Computed values

r²SCAN predicts that a neutral As-on-Sn antisite in CdSnAs2 (space group P-4m2) (32-atom cell) has an average nearest-neighbor outward relaxation at the defect site of -0.127 Å and a maximum host-atom displacement of 0.127 Å.
GGA-PBEsol predicts that the (11-20) surface of GdCuGe (space group P63/mmc) (6.3 Å film) has a near-Fermi-level density of states (DOS, window half-width ≈ 0.2 eV) of 0.827 states/eV per atom, a spin polarization around the Fermi energy of 5.27 % and a maximum site-projected spin moment of 7.049 Bohr magnetons.
r²SCAN gives a neutral vacant Ta site (Va_{Ta}) in WV3Ta2 (space group R-3m, No. 166) (24-site supercell, all Δμ = 0 relative to the elemental phases) an E_f of 6.97 eV.
DFT-LDA predicts that the (001) surface of TaVSi (space group Pnma) (7.8 Å film) (remark: doubtful: it includes the strain energy of another functional's geometry) has a surface energy σ of 3.29 J m⁻².
r²SCAN+rVV10 gives Ga substituting for Cd (site 3 of 8) in Cd4SSe3 (space group P3m1) (1 in 24) a substitution energy of 1.02 eV.
HSE predicts that the (110) surface of HfNbTi3C5 (space group I4mm) (8.8 Å film) (remark: doubtful: it includes the strain energy of another functional's geometry) has a surface energy σ of 1.67 J m⁻².
PET-OMAD-S (machine-learned potential) gives neutral antisite In on the Pd sublattice (In_{Pd}) (site 3 of 3) in InPd4Ca2Sb3 (space group P-4m2, No. 115) (30-site supercell, all Δμ = 0 relative to the elemental phases) an E_f of 1.55 eV.
r²SCAN predicts that a Fe-for-Si substitution (Fe_{Si}) in akimotoite (MgSiO3) (space group R-3, No. 148) (on 1 of 14 sublattice sites) has a lattice constant a of 4.751 Å, a c-axis length of 13.57 Å, an average distance from the dopant site to its 6 nearest neighbors of 1.916 Å and a lattice volume change on a per-atom basis of 0.924 %.
HSE predicts that a neutral Se interstitial (Se_{i}) in PbAuNaSe2 (space group P-1, No. 2) (30-site supercell, all Δμ = 0 relative to the elemental phases) (remark: doubtful: it includes the strain energy of another functional's geometry) has an E_f of 1.06 eV.
r²SCAN predicts that Zn2Ag10Ba (space group P-1, No. 2) has a near-Fermi-level density of states (DOS, window half-width ≈ 0.4 eV) of 0.316 states/eV per atom.
GGA-PBEsol gives neutral antisite Fe on the Bi sublattice (Fe_{Bi}) in AlFeBi2O6 (space group R-3, No. 148) (40-atom simulation cell) (remark: not the ground state) a total magnetic moment per cell of 25 Bohr magnetons and a maximum site-projected spin moment of 3.874 Bohr magnetons.
MS0 predicts that a sheet of PbClI (space group P3m1) (3 layers) has a calculated Eg (direct) of 2.931 eV.
DFT-LDA gives a C-for-N substitution (C_{N}) (site 2 of 2) in InZr4N3 (space group P63/mmc, No. 194) (on 1 of 18 sublattice sites) (remark: doubtful: it includes the strain energy of another functional's geometry) a substitution energy of 2.28 eV.
MACE-MPA-0 (machine-learned potential) gives Ag4SiSe4 (space group Cm, No. 8) a cell volume per atom of 23.4 Å^3/atom.
rVV10 gives a neutral Se vacancy (site 8 of 8) in Hf2ZrTiSe8 (space group P1) (24-atom cell, from the pure elements) (remark: doubtful: it relaxed to a cell whose proportions differ from the given one's by over 8%) an E_f of 3.24 eV.
mBEEF predicts that a (001)-oriented film of IrSbAs (roughly 9 angstroms thick, using the ordered phase's crystallographic axes, outermost arsenic atoms replaced by bismuth) has a work function Φ of 4.65 eV.